* orthorhombic Ca₄MnO₅ in Pmmn, No. 59: r²SCAN+U maximum atomic magnetic moment μ_max 4.28 Bohr magnetons, volume magnetization μ0M 0.00 T, energy of the lowest non-ferromagnetic order relative to the ferromagnetic state -15 meV per magnetic atom
* Li5Cr9Mo2O19 in P1: r²SCAN+U maximum atomic magnetic moment μ_max 2.44 Bohr magnetons, volume magnetization μ0M 0.00 T, energy of the lowest non-ferromagnetic order relative to the ferromagnetic state -112 meV per magnetic atom
* LaMnGa2Al in I-4m2: r2SCAN maximum atomic magnetic moment μ_max 3.85 Bohr magnetons, volume magnetization μ0M 0.45 T, magnitude of the spin polarisation P at the Fermi energy 33 %, energy of the lowest non-ferromagnetic order relative to the ferromagnetic state 99.9 meV per magnetic atom
* monoclinic Br₄CuTi in P2₁, No. 4: r²SCAN+U+rVV10 (remark: the magnetic order is undecided) maximum atomic magnetic moment μ_max 0.91 Bohr magnetons, volume magnetization μ0M 0.08 T, energy of the lowest non-ferromagnetic order relative to the ferromagnetic state 0.0 meV per magnetic atom
* tetragonal FeO₄V₂: r2SCAN maximum atomic magnetic moment μ_max 3.47 Bohr magnetons, volume magnetization μ0M 0.00 T, magnitude of the spin polarisation P at the Fermi energy 100 %, energy of the lowest non-ferromagnetic order relative to the ferromagnetic state -168 meV per magnetic atom; vs measured: FeO4V2 (spinel, Fd-3m): saturation moment per atom = 0.151 μB
* hexagonal AgCeSi in P6₃mc, No. 186: r2SCAN maximum atomic magnetic moment μ_max 1.00 Bohr magnetons, volume magnetization μ0M 0.17 T, magnitude of the spin polarisation P at the Fermi energy 60 %, energy of the lowest non-ferromagnetic order relative to the ferromagnetic state 0.0 meV per magnetic atom
* tetragonal EuGd₂Se₄ in I4̄2d, No. 122: PBE maximum atomic magnetic moment μ_max 6.84 Bohr magnetons, volume magnetization μ0M 0.46 T, energy of the lowest non-ferromagnetic order relative to the ferromagnetic state -26 meV per magnetic atom
* monoclinic Ba₉Pd in P2₁/m, No. 11: r2SCAN maximum atomic magnetic moment μ_max 0.15 Bohr magnetons, volume magnetization μ0M 0.00 T, magnitude of the spin polarisation P at the Fermi energy 1 %, energy of the lowest non-ferromagnetic order relative to the ferromagnetic state 130 meV per magnetic atom
* tetragonal CsF₄Ni in P4/mbm, No. 127: r²SCAN+U (remark: the magnetic order is undecided) maximum atomic magnetic moment μ_max 1.02 Bohr magnetons, volume magnetization μ0M 0.12 T, energy of the lowest non-ferromagnetic order relative to the ferromagnetic state 0.4 meV per magnetic atom
* orthorhombic Cl₄Li₂Mn in Imma, No. 74: r²SCAN+U maximum atomic magnetic moment μ_max 4.49 Bohr magnetons, volume magnetization μ0M 0.40 T, energy of the lowest non-ferromagnetic order relative to the ferromagnetic state 0.0 meV per magnetic atom
* monoclinic Hf₄O₁₁V₂ in C2/m, No. 12: PBE maximum atomic magnetic moment μ_max 1.49 Bohr magnetons, volume magnetization μ0M 0.20 T, magnitude of the spin polarisation P at the Fermi energy 100 %, energy of the lowest non-ferromagnetic order relative to the ferromagnetic state 0.0 meV per magnetic atom
* LiGdPdGe in F-43m: PBE maximum atomic magnetic moment μ_max 6.98 Bohr magnetons, volume magnetization μ0M 0.00 T, energy of the lowest non-ferromagnetic order relative to the ferromagnetic state -5 meV per magnetic atom
* CeScPt4 in F-43m: r2SCAN maximum atomic magnetic moment μ_max 0.84 Bohr magnetons, magnitude of the spin polarisation P at the Fermi energy 0.0 %
* trigonal C₂FeN₂ in P3̄1m, No. 162: r²SCAN+rVV10 maximum atomic magnetic moment μ_max 3.38 Bohr magnetons, volume magnetization μ0M 0.00 T, energy of the lowest non-ferromagnetic order relative to the ferromagnetic state -4 meV per magnetic atom
* monoclinic Ni₆Sc₂Y₁₁ in Cm, No. 8: r2SCAN maximum atomic magnetic moment μ_max 0.99 Bohr magnetons, volume magnetization μ0M 0.06 T, magnitude of the spin polarisation P at the Fermi energy 38 %, energy of the lowest non-ferromagnetic order relative to the ferromagnetic state 14 meV per magnetic atom
* tetragonal CoPt₂Zn in I4/mmm, No. 139: PBE maximum atomic magnetic moment μ_max 1.87 Bohr magnetons, volume magnetization μ0M 0.46 T, magnitude of the spin polarisation P at the Fermi energy 65 %, energy of the lowest non-ferromagnetic order relative to the ferromagnetic state 68 meV per magnetic atom
* cubic CaCr₃O₄ in Pm3̄n, No. 223: r²SCAN+U maximum atomic magnetic moment μ_max 2.83 Bohr magnetons, volume magnetization μ0M 0.00 T, energy of the lowest non-ferromagnetic order relative to the ferromagnetic state -345 meV per magnetic atom
* Ba2MnTaO6 in I4/mmm: PBE maximum atomic magnetic moment μ_max 3.11 Bohr magnetons, volume magnetization μ0M 0.00 T, energy of the lowest non-ferromagnetic order relative to the ferromagnetic state -20.9 meV per magnetic atom
* rhombohedral FeNi₂O₆Sb in R3, No. 146: r²SCAN+U maximum atomic magnetic moment μ_max 3.95 Bohr magnetons, volume magnetization μ0M 0.55 T, energy of the lowest non-ferromagnetic order relative to the ferromagnetic state -41.2 meV per magnetic atom
* tetragonal Ga₂Gd in I4₁/amd, No. 141: r2SCAN maximum atomic magnetic moment μ_max 7.17 Bohr magnetons, volume magnetization μ0M 0.00 T, magnitude of the spin polarisation P at the Fermi energy 0.0 %, energy of the lowest non-ferromagnetic order relative to the ferromagnetic state -9 meV per magnetic atom
* hexagonal FeOs₃ in P6₃/mmc, No. 194: r2SCAN maximum atomic magnetic moment μ_max 2.16 Bohr magnetons, volume magnetization μ0M 0.00 T, magnitude of the spin polarisation P at the Fermi energy 0.0 %, energy of the lowest non-ferromagnetic order relative to the ferromagnetic state -10.8 meV per magnetic atom
* tetragonal Ni₇Sb₄V₄ in P4̄2m, No. 111: r2SCAN maximum atomic magnetic moment μ_max 1.99 Bohr magnetons, volume magnetization μ0M 0.00 T, magnitude of the spin polarisation P at the Fermi energy 0.0 %, energy of the lowest non-ferromagnetic order relative to the ferromagnetic state -34 meV per magnetic atom
* CsKCoO3 in P21/m: r²SCAN+U maximum atomic magnetic moment μ_max 2.84 Bohr magnetons, volume magnetization μ0M 0.00 T, energy of the lowest non-ferromagnetic order relative to the ferromagnetic state -310 meV per magnetic atom
* FeVO3F in Cc: r²SCAN+U maximum atomic magnetic moment μ_max 3.89 Bohr magnetons, volume magnetization μ0M 0.00 T, energy of the lowest non-ferromagnetic order relative to the ferromagnetic state -103.4 meV per magnetic atom
* Ba2BiNiO6 in Fm-3m: r²SCAN+U maximum atomic magnetic moment μ_max 1.34 Bohr magnetons, volume magnetization μ0M 0.08 T, magnitude of the spin polarisation P at the Fermi energy 100 %, energy of the lowest non-ferromagnetic order relative to the ferromagnetic state 7 meV per magnetic atom
* TiNbBe4 in F-43m: r2SCAN maximum atomic magnetic moment μ_max 0.82 Bohr magnetons, volume magnetization μ0M 0.00 T, magnitude of the spin polarisation P at the Fermi energy 0.0 %, energy of the lowest non-ferromagnetic order relative to the ferromagnetic state -1 meV per magnetic atom
* tetragonal BiCuNdO₄ in I4mm, No. 107: vdW-DF3-opt2 (remark: 4f moments left out; the magnetic order is undecided) maximum atomic magnetic moment μ_max 0.06 Bohr magnetons, volume magnetization μ0M 0.01 T, magnitude of the spin polarisation P at the Fermi energy 5 %, energy of the lowest non-ferromagnetic order relative to the ferromagnetic state 1 meV per magnetic atom
* tetragonal C₄Ta₃V in I4/mmm, No. 139: r2SCAN maximum atomic magnetic moment μ_max 1.16 Bohr magnetons, volume magnetization μ0M 0.00 T, magnitude of the spin polarisation P at the Fermi energy 0.0 %, energy of the lowest non-ferromagnetic order relative to the ferromagnetic state -102 meV per magnetic atom
* tetragonal MnN₂Zn in I4̄2d, No. 122: r2SCAN maximum atomic magnetic moment μ_max 2.59 Bohr magnetons, volume magnetization μ0M 0.78 T, magnitude of the spin polarisation P at the Fermi energy 97 %, energy of the lowest non-ferromagnetic order relative to the ferromagnetic state 21.8 meV per magnetic atom
* tetragonal O₄OsTl in I4₁/a, No. 88: r2SCAN maximum atomic magnetic moment μ_max 0.29 Bohr magnetons, volume magnetization μ0M 0.00 T, magnitude of the spin polarisation P at the Fermi energy 0.0 %, energy of the lowest non-ferromagnetic order relative to the ferromagnetic state -11 meV per magnetic atom
* monoclinic Ge₅IrLi₁₀O₁₈ in C2, No. 5: r2SCAN maximum atomic magnetic moment μ_max 1.00 Bohr magnetons, volume magnetization μ0M 0.00 T, magnitude of the spin polarisation P at the Fermi energy 0.0 %, energy of the lowest non-ferromagnetic order relative to the ferromagnetic state -18.9 meV per magnetic atom
* Mn2Co2N in P4/mmm: r2SCAN maximum atomic magnetic moment μ_max 3.15 Bohr magnetons, volume magnetization μ0M 2.12 T, magnitude of the spin polarisation P at the Fermi energy 48 %, energy of the lowest non-ferromagnetic order relative to the ferromagnetic state 107 meV per magnetic atom